| Formula | Space group | Method | VB spin splitting [meV] | Valence-band spin-splitting constant [eV Å] | Spin splitting ΔCB [meV] | Linear spin-splitting coefficient of the conduction band [eV Å] |
|---|---|---|---|---|---|---|
| C28H22Cd3O20P4 | P-1, No. 2 | r2SCAN + SOC | 0.00 | 0.00 | 0.00 | 0.00 |
| MoKRbSe4 | P21/m, No. 11 | r2SCAN + SOC | 0.00 | 0.00 | 0.00 | 0.00 |
| C15H12N6OPbS2 | P-1, No. 2 | r2SCAN + SOC | 0.00 | 0.00 | 0.00 | 0.00 |
| C18H15AlCl3P | P-1, No. 2 | r2SCAN + SOC | 0.00 | 0.00 | 0.00 | 0.00 |